| formula | case | method | remark | result |
|---|---|---|---|---|
| amorphous Ta$_2$O$_5$ surface with an OH density of 4.7 nm⁻² | reaction SiMe2(NMe2)2 → SiC6H18N2(H)* (in which the surface's O-H bond parts, with what it took from the surface in brackets; SiMe2(NMe2)2 = bis(dimethylamino)dimethylsilane), 1.27 nm² periodic slab model | r2SCAN+rVV10 | one patch of a glass that a learned potential made; the slab has a lower form | d_N-H (new bond, product state) 1.05 Å |
| amorphous TiO$_2$ surface with an OH density of 4.1 nm⁻² | reaction Ru(EtCp)(NC4H4) → RuC11H13N(H)* (in which the surface's O-H bond parts, with what it took from the surface in brackets; Ru(EtCp)(NC4H4) = (ethylcyclopentadienyl)(pyrrolyl)ruthenium), 1.46 nm² periodic slab model | r2SCAN+rVV10 | one patch of a glass that a learned potential made | d_N-H (new bond, product state) 1.07 Å |
| GaN(10$\bar{1}$0) with all outermost Ga and N atoms singly capped by F and H respectively | etch step *NH + HF(g) → F (on 1 Ga) + *NH-H (HF splitting its H-F bond), lateral cell size: 0.99 nm² | r2SCAN+rVV10 | - | length of the new nitrogen–hydrogen bond in the reaction product 1.03 Å |
| amorphous WO$_3$ surface bearing 4.1 OH groups per square nanometer, a model of the native oxide on W metal | reaction pyridine → C5H5N(H)* (in which the surface's O-H bond parts, with what it took from the surface in brackets), 1.46 nm² periodic slab model | r2SCAN+rVV10 | one patch of a glass that a learned potential made | d_N-H (new bond, product state) 1.04 Å |